DFT results

We ran r²SCAN on a gallium–hydrogen defect pair (Ga_Si–H_i) in quartz (SiO2) in P3_221 (q = 0) (remark: such values missed their lab check) and found that its initial-state Si 2p core-level shift ΔE_B with respect to the perfect crystal for the atom at 3.1 Å from the defect centre is -0.46 eV, its initial-state O 1s core-level shift ΔE_B with respect to the perfect crystal for the atom at 3.2 Å from the defect centre is 0.30 eV, its initial-state O 1s BE shift vs. pristine bulk (one atom at 3.4 Å from the defect center, lower-valued of 2 distinct environments there) is 0.19 eV, its initial-state ΔE_B(O 1s) w.r.t. perfect crystal (one atom at r = 3.4 Å from defect center, higher-valued of 2 site types at this r) is 0.33 eV, its initial-state Si 2p core-level shift ΔE_B with respect to the perfect crystal for the atom at 3.4 Å from the defect centre is -0.45 eV and its initial-state O 1s core-level shift ΔE_B with respect to the perfect crystal for the atom at 3.7 Å from the defect centre is 0.13 eV.
We ran r²SCAN on a technetium atom occupying a silicon lattice site in beta-Si3N4 (q = -1) (remark: such values missed their lab check; the frozen core may make Si's shifts 10 to 20% too large) and found that its initial-state Si 2p core-level shift ΔE_B with respect to the perfect crystal for the atom at 2.8 Å from the defect centre is -0.56 eV, its average initial-state Si 2p core-level shift (CLS, binding-energy scale) from pristine bulk for 2 atoms in the shell 3.0 Å from the defect center, lower in value of the shell's 2 environments is -0.92 eV, its initial-state Si 2p core-level binding energy shift relative to the pristine crystal, averaged over 2 atoms at 3.0 Å from the defect center (higher value of 2 inequivalent site types at that distance) is -0.82 eV, its initial-state Si 2p core-level shift ΔE_B with respect to the perfect crystal for the atom at 3.1 Å from the defect centre is -0.65 eV and its mean initial-state Si 2p binding energy shift of 2 atoms at 3.3 Å from the defect centre, relative to the pristine crystal is -0.80 eV.
When an arsenic substitutional in diamond cubic Si in Fd-3m (q = +1) is calculated with r²SCAN (remark: such values missed their lab check; one k-point can split like atoms by about 0.3 eV; the frozen core may make Si's shifts 10 to 20% too large), the mean initial-state Si 2p binding energy shift of 4 atoms at 2.4 Å from the defect centre, relative to the pristine crystal is 0.82 eV and the mean initial-state Si 2p binding energy shift of 12 atoms at 3.9 Å from the defect centre, relative to the pristine crystal is 0.32 eV.
We ran r²SCAN on interstitial molybdenum in 4H-SiC (4H structure, net charge 0) (remark: such values missed their lab check; the frozen core may make Si's shifts 10 to 20% too large) and found that its mean initial-state Si 2p binding energy shift of 3 atoms at 2.2 Å from the defect centre, relative to the pristine crystal is 0.26 eV, its mean initial-state Si 2p binding energy shift of 3 atoms at 2.5 Å from the defect centre, relative to the pristine crystal is 0.18 eV, its mean initial-state Si 2p binding energy shift of 3 atoms at 3.7 Å from the defect centre, relative to the pristine crystal is -0.07 eV and its initial-state Si 2p core-level shift ΔE_B with respect to the perfect crystal for the atom at 4.0 Å from the defect centre is -0.19 eV.
We ran r²SCAN on an oxygen divacancy (V_O–V_O) in sinoite (Si2N2O) (q = 0) (remark: such values missed their lab check; the frozen core may make Si's shifts 10 to 20% too large) and found that its mean initial-state Si 2p binding energy shift of 2 atoms at 1.8 Å from the defect centre, relative to the pristine crystal is 0.04 eV, its mean initial-state Si 2p binding energy shift of 2 atoms at 2.1 Å from the defect centre, relative to the pristine crystal is 0.03 eV, its initial-state Si 2p core-level shift ΔE_B with respect to the perfect crystal for the atom at 3.5 Å from the defect centre is 0.14 eV, its initial-state Si 2p core-level shift ΔE_B with respect to the perfect crystal for the atom at 3.7 Å from the defect centre is 0.15 eV and its mean initial-state Si 2p binding energy shift of 2 atoms at 3.8 Å from the defect centre, relative to the pristine crystal is -0.04 eV.
We ran r²SCAN on Sn on Ge's site next to interstitial H in zinc-blende SiGe in F-43m (an ordered alloy, charge -1) (remark: such values missed their lab check; one k-point can split like atoms by about 0.3 eV; the frozen core may make Si's shifts 10 to 20% too large) and found that its initial-state Si 2p core-level shift ΔE_B with respect to the perfect crystal for the atom at 0.6 Å from the defect centre is -0.59 eV, its mean initial-state Si 2p binding energy shift of 3 atoms at 3.9 Å from the defect centre, relative to the pristine crystal is -0.31 eV and its mean initial-state Si 2p binding energy shift of 3 atoms at 4.0 Å from the defect centre, relative to the pristine crystal is -0.46 eV.